First-principles data

When a neutral vacancy on the Se sublattice in ordered CdS0.75Se0.25 [P-4m2] (32 atoms per supercell, pure elements as reference) is calculated with GGA-PBEsol, the ΔEf is 2.7 eV.
We ran AM05 on a substitutional S impurity at the Te site in Ge3Se2Te [P2_1/m] (site fraction 1/8) (remark: doubtful: it includes the strain energy of another functional's geometry) and found that its energy of substitution is -0.2 eV.